{"compound": "In3Ga5P2As6", "space_group": "Cm", "system": "Bi-for-As substitution (site 2 of 6), site fraction 1/18", "method": "PET-OMat-S (machine-learned potential)", "energy of substitution [eV]": 0.96}
{"compound": "In3AlAs2Sb2", "space_group": "P3m1", "system": "Ge substituting for Sb (site 2 of 2), 1 in 8", "method": "r2SCAN+D3(BJ)+SOC", "energy of substitution [eV]": 0.48}
{"compound": "intermetallic La3IrPt", "space_group": "C2/m", "system": "Cu-for-Pt substitution, site fraction 1/6", "method": "DFT-HSE06", "energy of substitution [eV]": 2.45}
{"compound": "thortveitite-type indium germanate", "space_group": "C2/m", "system": "Ta-for-Ge substitution, site fraction 1/8", "method": "r2SCAN+rVV10", "energy of substitution [eV]": -2.76}
{"compound": "InGa3PAs3", "space_group": "P1", "system": "Sn substituting for Ga (next to 3 As and 1 P), 1 in 12", "method": "PET-OMat-S (machine-learned potential)", "energy of substitution [eV]": 0.78}
{"compound": "Si7C3", "space_group": "Cm", "system": "Sb-for-Si substitution (site 4 of 7), site fraction 1/21", "method": "PET-OMAD-S (machine-learned potential)", "energy of substitution [eV]": 1.55}
{"compound": "intermetallic ScZn2", "space_group": "P-62m", "system": "Mg-for-Sc substitution, site fraction 1/9", "method": "DFT-r2SCAN", "energy of substitution [eV]": 0.94}
{"compound": "ordered In0.1Al0.9Sb", "space_group": "P1", "system": "Sn-for-Al substitution (site 9 of 9), site fraction 1/18", "method": "rev-vdW-DF2", "energy of substitution [eV]": 1.15}
{"compound": "ScFe2CP", "space_group": "Cmcm", "system": "Ti-for-Sc substitution, site fraction 1/6", "method": "MACE-MPA-0 (machine-learned potential)", "energy of substitution [eV]": 0.82}
{"compound": "scheelite-type ScVO4", "space_group": "I41/a", "system": "Ni substituting for V, 1 in 4", "method": "DFT-PBEsol", "energy of substitution [eV]": 8.89}
{"compound": "yttrium palladium silicide YPd5Si", "space_group": "P4/mmm", "system": "Au-for-Pd substitution (12-fold site), site fraction 1/20", "method": "DFT-HSE06", "energy of substitution [eV]": 0.68}
{"compound": "perovskite lanthanum lutetium oxide", "system": "Hf-for-La substitution, site fraction 1/8", "method": "DFT-PBEsol", "energy of substitution [eV]": 2.93}
{"compound": "Cu2HgGeSe2Te2", "space_group": "C2", "system": "I-for-Te substitution, site fraction 1/8", "method": "MACE-MPA-0 (machine-learned potential)", "energy of substitution [eV]": 0.12}
{"compound": "intermetallic BaSr2Zn", "space_group": "C2/m", "system": "Mg-for-Zn substitution, site fraction 1/8", "method": "DFT-PBEsol", "energy of substitution [eV]": 0.29}
{"compound": "gold chromium gallium sulfide AuCr4GaS8", "space_group": "F-43m", "system": "Cd-for-Au substitution, site fraction 1/4", "method": "DFT-PBEsol", "remark": "not the ground state", "energy of substitution [eV]": -0.88}
{"compound": "uranium copper antimonide UCuSb", "space_group": "P6_3/mmc", "system": "Y-for-U substitution, site fraction 1/12", "method": "DFT (LDA)", "remark": "doubtful: it includes the strain energy of another functional's geometry", "energy of substitution [eV]": -1.27}